Simulation summary

At the AM05 level, Ag4CuNCl2 in Immm shows an atomic volume of 19.4 Å3/atom.

According to r2SCAN, BaMn2SbAs in I4mm (remark: not the ground state; doubtful: it relaxed to a cell whose proportions differ from the given one's by over 8%) has an atomic volume of 26.4 Å3/atom.

According to r2SCAN, rhombohedral Ba₂CaZn₃O₃S₃ in R3 (-3% biaxial strain parallel to (0001)) has an atomic volume of 19.2 Å3/atom.

According to AM05, Hf3TiCN3 in Pm-3m has an atomic volume of 11.2 Å3/atom.

At the PBEsol level, hexagonal Zr₂Cd in P6₃/mmc shows an atomic volume of 21.3 Å3/atom.

At the LAK level, hexagonal Ta₄GeC₂P in P-6m2 shows an atomic volume of 14.1 Å3/atom.

At the r2SCAN level, NaLi2As in Fm-3m shows an atomic volume of 16.2 Å3/atom.

At the GAM level, rhombohedral Li₃Ba₂SrP₃ in R32 shows an atomic volume of 25.1 Å3/atom.

At the PET-OMat-S (machine-learned potential) level, V2MoRh in Fm-3m shows an atomic volume of 14.1 Å3/atom.

At the PBEsol level, KCsMg2P2 in P4mm shows an atomic volume of 26.8 Å3/atom.

According to HSEsol+SOC, Sc6Sn2SiTe3 in C2/m (at 1 GPa) has an atomic volume of 23.7 Å3/atom.

At the r2SCAN+SOC level, orthorhombic Ga₄NAs₃ in Pmm2 shows an atomic volume of 19.4 Å3/atom.

According to r2SCAN, hexagonal LaAl in P6₃/mmc has an atomic volume of 26.6 Å3/atom.

At the rev-vdW-DF2 level, monoclinic AgBO₂ in C2/m shows an atomic volume of 12.4 Å3/atom.

According to LDA, hexagonal C₆N₆O₃ in P6₃/m has an atomic volume of 11.8 Å3/atom.

According to LDA, Ga4Al2PSb5 in P3m1 has an atomic volume of 26.8 Å3/atom.

According to B3LYP+SOC, tetragonal ordered Cs₀.₅Rb₀.₅BrF in I4mm (pressurized to 3 GPa) has an atomic volume of 27.3 Å3/atom.

At the r2SCAN+rVV10 level, rhombohedral SnTeH₂ in R-3m shows an atomic volume of 16.2 Å3/atom.

According to r2SCAN+rVV10, cubic ZrFe₄Pd in F-43m has an atomic volume of 13.7 Å3/atom.

At the PBEsol level, monoclinic SrSe₃ in Pc shows an atomic volume of 27.3 Å3/atom.

According to PBEsol, hexagonal Hf₄AuC₂S in P-6m2 has an atomic volume of 15.3 Å3/atom.

At the PBEsol level, hexagonal Zr₆PtSb₂ in P-62m (+2.4% biaxial strain parallel to (11-20)) shows an atomic volume of 21.9 Å3/atom.

According to PET-MAD-S 1.6 (machine-learned potential), cubic TiTaMnNi in F-43m (-0.5% biaxial strain parallel to (001)) has an atomic volume of 13.7 Å3/atom.

At the rev-vdW-DF2 level, rhombohedral ordered TiPtGe₀.₅Si₀.₅ in R3m shows an atomic volume of 17.4 Å3/atom.

According to PBE0, cubic MnZrF₆ (-1% biaxial strain parallel to (001)) has an atomic volume of 17.3 Å3/atom.

At the PET-MAD-S 1.6 (machine-learned potential) level, HfNb3PdIn in P1 shows an atomic volume of 18.5 Å3/atom.

At the r2SCAN-L level, Au3PS4 in P-43m shows an atomic volume of 21.6 Å3/atom.

At the PBEsol+D3 level, rhombohedral LaFClI in R3m (-1.5% biaxial strain parallel to (0001)) shows an atomic volume of 25.5 Å3/atom.

At the PBEsol level, monoclinic Ba₂La₄S₅O₃ in Cm shows an atomic volume of 26.5 Å3/atom.

According to HISS, tetragonal SrCu₂SiS₄ in I-42m (+3.6% biaxial strain parallel to (001)) has an atomic volume of 20.2 Å3/atom.

At the PBEsol level, TiMo2RuN2 in Imm2 shows an atomic volume of 11.5 Å3/atom.

At the SCAN level, Pt6AuMn in Fm-3m (remark: not the ground state) shows an atomic volume of 14.9 Å3/atom.